Relaxed structures from a DFT study of Al(acac)(CH3) adsorbed on Al/Ru-terminated RuAl(110)

They can include metastable forms and reference structures, such as a clean host or a free molecule. Learned potentials proposed many of the starting structures, and made any amorphous part.

A slab (Al33C6H10O2Ru32), relaxed in rev-vdW-DF2 with the first 32 atoms held:
83
Lattice="10.3674 0 0 -3.4558 9.7744 0 0 0 25" pbc="T T F"
Ru 0.864 1.222 6
Al 3.456 1.222 6
Ru 6.048 1.222 6
Al 8.639 1.222 6
Al 0 3.665 6
Ru 2.592 3.665 6
Al 5.184 3.665 6
Ru 7.776 3.665 6
Ru -0.864 6.109 6
Al 1.728 6.109 6
Ru 4.32 6.109 6
Al 6.912 6.109 6
Al -1.728 8.553 6
Ru 0.864 8.553 6
Al 3.456 8.553 6
Ru 6.048 8.553 6
Al 0 0 8.116
Ru 2.592 0 8.116
Al 5.184 0 8.116
Ru 7.776 0 8.116
Ru -0.864 2.444 8.116
Al 1.728 2.444 8.116
Ru 4.32 2.444 8.116
Al 6.912 2.444 8.116
Al -1.728 4.887 8.116
Ru 0.864 4.887 8.116
Al 3.456 4.887 8.116
Ru 6.048 4.887 8.116
Ru -2.592 7.331 8.116
Al 0 7.331 8.116
Ru 2.592 7.331 8.116
Al 5.184 7.331 8.116
Ru 0.867 1.215 10.209
Al 3.469 1.221 10.201
Ru 6.054 1.213 10.207
Al 8.645 1.254 10.193
Ru 2.569 3.662 10.193
Al 5.169 3.653 10.205
Ru 7.765 3.671 10.227
Al 1.754 6.124 10.218
Ru 4.334 6.112 10.199
Al 6.911 6.11 10.173
Ru 0.859 8.543 10.247
Al 3.436 8.542 10.225
Al -1.716 8.562 10.166
Ru 6.012 8.581 10.211
Al -0.027 3.633 10.262
Ru -0.827 6.097 10.304
Ru 7.745 7.368 12.233
Ru 7.819 0.08 12.268
Al 1.751 2.392 12.303
Ru 4.314 2.421 12.297
Al 6.867 2.478 12.311
Al 3.475 4.854 12.282
Al 8.539 4.879 12.319
Ru 5.974 4.956 12.267
Ru 2.618 7.324 12.324
Ru -0.853 9.759 12.279
Al 0.031 0.016 12.35
Ru 0.969 4.835 12.388
Al 5.168 7.399 12.366
Al 1.757 9.758 12.364
Ru -0.867 2.455 12.492
Al -0.025 7.317 12.522
O 8.454 4.698 14.216
C -0.875 3.697 14.333
C 0.831 5.692 14.413
O -0.123 6.74 14.405
C 0.463 4.307 14.466
Al -1.982 6.541 14.525
H 2.552 7.036 14.519
H 1.208 3.651 14.928
C 2.094 6.173 15.078
H 8.155 2.223 15.219
H 2.851 5.383 15.162
C 9.132 2.684 15.41
H -0.477 1.891 15.483
H 1.86 6.574 16.081
H 6.591 6.762 16.346
C 7.651 7.049 16.27
H 9.083 3.207 16.385
H -2.651 8.136 16.428
H -2.166 6.551 17.085

A slab (Al33C6H10O2Ru32), relaxed in rev-vdW-DF2 with the first 32 atoms held:
83
Lattice="10.3674 0 0 -3.4558 9.7744 0 0 0 25" pbc="T T F"
Ru 0.864 1.222 6
Al 3.456 1.222 6
Ru 6.048 1.222 6
Al 8.639 1.222 6
Al 0 3.665 6
Ru 2.592 3.665 6
Al 5.184 3.665 6
Ru 7.776 3.665 6
Ru -0.864 6.109 6
Al 1.728 6.109 6
Ru 4.32 6.109 6
Al 6.912 6.109 6
Al -1.728 8.553 6
Ru 0.864 8.553 6
Al 3.456 8.553 6
Ru 6.048 8.553 6
Al 0 0 8.116
Ru 2.592 0 8.116
Al 5.184 0 8.116
Ru 7.776 0 8.116
Ru -0.864 2.444 8.116
Al 1.728 2.444 8.116
Ru 4.32 2.444 8.116
Al 6.912 2.444 8.116
Al -1.728 4.887 8.116
Ru 0.864 4.887 8.116
Al 3.456 4.887 8.116
Ru 6.048 4.887 8.116
Ru -2.592 7.331 8.116
Al 0 7.331 8.116
Ru 2.592 7.331 8.116
Al 5.184 7.331 8.116
Ru 0.882 1.227 10.226
Ru 6.037 1.23 10.204
Al 8.641 1.219 10.2
Al -0.028 3.645 10.168
Ru 7.763 3.673 10.196
Ru -0.898 6.133 10.206
Al 1.738 6.142 10.168
Ru 4.321 6.09 10.226
Al 6.888 6.097 10.218
Al -1.724 8.579 10.218
Ru 0.853 8.562 10.196
Al 3.459 8.552 10.2
Ru 6.051 8.55 10.203
Al 3.462 1.237 10.267
Ru 2.592 3.665 10.307
Al 5.171 3.655 10.267
Ru 0.84 4.904 12.212
Al 0.021 0.004 12.317
Al 6.95 2.396 12.298
Ru 9.474 2.454 12.279
Al -1.716 4.884 12.337
Ru 6.101 4.864 12.349
Ru -2.587 7.327 12.262
Al 0.006 7.32 12.337
Al 5.187 7.31 12.317
Ru 2.572 7.355 12.279
Ru -0.824 9.731 12.349
Ru 4.358 9.748 12.287
Al 1.786 9.754 12.297
Al 1.672 2.441 12.411
Al 3.439 4.941 12.412
Ru 4.419 2.374 12.598
H 6.265 5.264 14.261
H -1.143 9.443 14.261
C 3.104 1.776 14.444
O 1.889 2.483 14.356
C 4.543 3.814 14.444
O 3.47 4.723 14.357
Al 1.626 4.347 14.514
C 4.311 2.451 14.781
C 2.896 0.377 14.944
C 5.792 4.479 14.945
H 6.567 3.753 15.216
H 0.384 9.664 15.214
H 5.108 1.889 15.273
H 2.226 0.413 15.822
H 5.534 5.099 15.822
C 0.919 4.839 16.276
H -0.109 4.466 16.404
H 0.897 5.932 16.402
H 1.539 4.414 17.083

A slab (Al33C6H10O2Ru32), relaxed in rev-vdW-DF2 with the first 32 atoms held:
83
Lattice="10.3674 0 0 -3.4558 9.7744 0 0 0 25" pbc="T T F"
Ru 0.864 1.222 6
Al 3.456 1.222 6
Ru 6.048 1.222 6
Al 8.639 1.222 6
Al 0 3.665 6
Ru 2.592 3.665 6
Al 5.184 3.665 6
Ru 7.776 3.665 6
Ru -0.864 6.109 6
Al 1.728 6.109 6
Ru 4.32 6.109 6
Al 6.912 6.109 6
Al -1.728 8.553 6
Ru 0.864 8.553 6
Al 3.456 8.553 6
Ru 6.048 8.553 6
Al 0 0 8.116
Ru 2.592 0 8.116
Al 5.184 0 8.116
Ru 7.776 0 8.116
Ru -0.864 2.444 8.116
Al 1.728 2.444 8.116
Ru 4.32 2.444 8.116
Al 6.912 2.444 8.116
Al -1.728 4.887 8.116
Ru 0.864 4.887 8.116
Al 3.456 4.887 8.116
Ru 6.048 4.887 8.116
Ru -2.592 7.331 8.116
Al 0 7.331 8.116
Ru 2.592 7.331 8.116
Al 5.184 7.331 8.116
Ru 0.87 1.227 10.229
Ru 6.031 1.223 10.191
Al 8.633 1.21 10.205
Al -0.009 3.66 10.169
Al 5.2 3.674 10.222
Ru 7.784 3.667 10.194
Ru -0.906 6.138 10.207
Al 1.733 6.127 10.17
Ru 4.312 6.098 10.24
Al 6.886 6.094 10.226
Ru 6.054 8.542 10.202
Al -1.718 8.595 10.23
Ru 0.851 8.558 10.213
Al 3.462 8.554 10.195
Al 3.441 1.207 10.272
Ru 2.621 3.661 10.297
Ru 0.824 4.906 12.225
Al 10.343 0.017 12.296
Al 1.639 2.437 12.33
Al 6.947 2.4 12.283
Ru 9.446 2.487 12.273
Ru 6.069 4.863 12.32
Al 0.037 7.325 12.333
Ru 2.609 7.329 12.274
Ru -2.569 7.356 12.265
Al 1.755 9.733 12.299
Ru 4.327 9.74 12.291
Ru 4.444 2.41 12.422
Al 8.623 4.918 12.358
Al 5.211 7.303 12.353
Al 3.416 4.891 12.497
Ru -0.851 9.754 12.569
H -1.253 8.943 14.173
C 2.696 1.392 14.339
O 1.609 2.292 14.28
C 4.339 3.386 14.409
O 3.35 4.401 14.403
H 6.059 4.761 14.443
C 4.011 1.998 14.526
Al 1.495 4.161 14.519
C 2.394 0.073 14.948
H 4.763 1.359 14.998
C 5.602 3.914 15.036
H 6.366 3.136 15.156
H 1.435 0.088 15.482
H -0.249 9.462 15.575
H 5.37 4.367 16.017
C 0.767 4.659 16.27
H -0.293 4.373 16.356
H 0.835 5.748 16.423
H 1.321 4.165 17.086

A slab (Al33C6H10O2Ru32), relaxed in rev-vdW-DF2 with the first 32 atoms held:
83
Lattice="10.3674 0 0 -3.4558 9.7744 0 0 0 25" pbc="T T F"
Ru 0.864 1.222 6
Al 3.456 1.222 6
Ru 6.048 1.222 6
Al 8.639 1.222 6
Al 0 3.665 6
Ru 2.592 3.665 6
Al 5.184 3.665 6
Ru 7.776 3.665 6
Ru -0.864 6.109 6
Al 1.728 6.109 6
Ru 4.32 6.109 6
Al 6.912 6.109 6
Al -1.728 8.553 6
Ru 0.864 8.553 6
Al 3.456 8.553 6
Ru 6.048 8.553 6
Al 0 0 8.116
Ru 2.592 0 8.116
Al 5.184 0 8.116
Ru 7.776 0 8.116
Ru -0.864 2.444 8.116
Al 1.728 2.444 8.116
Ru 4.32 2.444 8.116
Al 6.912 2.444 8.116
Al -1.728 4.887 8.116
Ru 0.864 4.887 8.116
Al 3.456 4.887 8.116
Ru 6.048 4.887 8.116
Ru -2.592 7.331 8.116
Al 0 7.331 8.116
Ru 2.592 7.331 8.116
Al 5.184 7.331 8.116
Ru 0.852 1.226 10.197
Al 3.45 1.219 10.213
Ru 6.045 1.222 10.208
Al 8.635 1.234 10.219
Ru 2.585 3.675 10.209
Al 5.187 3.668 10.202
Ru 7.794 3.67 10.239
Ru -0.874 6.086 10.246
Ru 4.309 6.118 10.204
Al 6.892 6.098 10.197
Ru 0.872 8.548 10.199
Al 3.444 8.549 10.215
Al -1.714 8.579 10.171
Ru 6.026 8.567 10.209
Al 0.012 3.675 10.258
Al 1.715 6.098 10.253
Al 10.362 0.003 12.33
Ru -0.845 2.415 12.323
Al 1.772 2.409 12.288
Ru 4.338 2.443 12.289
Al 6.921 2.442 12.332
Al 3.451 4.879 12.315
Ru 6.006 4.887 12.29
Al 0.023 7.319 12.272
Ru 2.63 7.346 12.321
Al 5.227 7.327 12.34
Ru -2.548 7.376 12.253
Ru -0.874 9.751 12.308
Al 1.708 9.773 12.331
Ru 4.308 9.76 12.287
Al 8.585 4.916 12.463
Ru 0.885 4.829 12.566
H 9.408 2.241 14.313
C -0.236 4.358 14.424
O -1.515 4.97 14.407
H 2.545 7.811 14.546
Al -1.888 6.802 14.612
C 0.915 5.15 14.778
C -0.342 2.953 14.953
H 0.639 2.495 15.126
H 1.804 4.606 15.107
C 0.9 6.535 15.111
O -0.176 7.248 15.194
C 2.184 7.231 15.44
H 2.981 6.534 15.724
H -0.918 2.966 15.897
H 6.273 6.68 15.913
C 7.238 7.181 16.09
H 2.019 7.984 16.223
H 7.04 8.261 16.18
H 7.644 6.824 17.05

A slab (Al33C6H10O2Ru32), relaxed in rev-vdW-DF2 with the first 32 atoms held:
83
Lattice="10.3674 0 0 -3.4558 9.7744 0 0 0 25" pbc="T T F"
Ru 0.864 1.222 6
Al 3.456 1.222 6
Ru 6.048 1.222 6
Al 8.639 1.222 6
Al 0 3.665 6
Ru 2.592 3.665 6
Al 5.184 3.665 6
Ru 7.776 3.665 6
Ru -0.864 6.109 6
Al 1.728 6.109 6
Ru 4.32 6.109 6
Al 6.912 6.109 6
Al -1.728 8.553 6
Ru 0.864 8.553 6
Al 3.456 8.553 6
Ru 6.048 8.553 6
Al 0 0 8.116
Ru 2.592 0 8.116
Al 5.184 0 8.116
Ru 7.776 0 8.116
Ru -0.864 2.444 8.116
Al 1.728 2.444 8.116
Ru 4.32 2.444 8.116
Al 6.912 2.444 8.116
Al -1.728 4.887 8.116
Ru 0.864 4.887 8.116
Al 3.456 4.887 8.116
Ru 6.048 4.887 8.116
Ru -2.592 7.331 8.116
Al 0 7.331 8.116
Ru 2.592 7.331 8.116
Al 5.184 7.331 8.116
Al 8.648 1.23 10.124
Al 3.438 1.21 10.211
Ru 6.012 1.256 10.224
Ru 2.602 3.648 10.207
Al 0.022 3.661 10.216
Al 5.207 3.709 10.245
Ru 7.79 3.654 10.211
Ru -0.874 6.109 10.208
Al 1.718 6.098 10.207
Ru 4.301 6.125 10.22
Al 6.881 6.079 10.178
Ru 0.876 8.55 10.211
Al -1.711 8.552 10.23
Al 3.451 8.574 10.202
Ru 0.855 1.207 10.253
Ru 6.085 8.557 10.278
Ru 7.795 0.164 12.247
Al 5.027 7.427 12.243
Ru 2.629 0.001 12.3
Ru 9.473 2.309 12.274
Ru 4.284 2.47 12.289
Al -1.613 4.753 12.297
Ru 0.912 4.879 12.305
Al 3.49 4.899 12.303
Al -0.026 7.307 12.318
Ru 2.486 7.379 12.287
Al 5.205 0.053 12.37
Al 1.693 2.425 12.382
Al 6.836 2.578 12.365
Ru 7.81 7.17 12.384
Ru 6.114 5.057 12.494
Al 6.955 9.64 12.585
O 4.676 7.155 14.108
C 5.53 6.023 14.359
C 6.953 6.39 14.384
C 7.536 7.752 14.407
O 6.711 8.906 14.445
Al 4.834 8.985 14.517
H 7.585 5.667 14.907
H -1.088 8.866 14.991
H 3.978 4.838 15.278
H -0.953 7.107 15.291
C -1.641 7.964 15.312
C 5.004 5.171 15.488
H 5.632 4.281 15.63
H -1.985 8.13 16.349
H 3.062 9.368 16.337
C 4.154 9.495 16.283
H 4.993 5.755 16.428
H 7.836 0.775 16.502
H 4.612 8.879 17.074
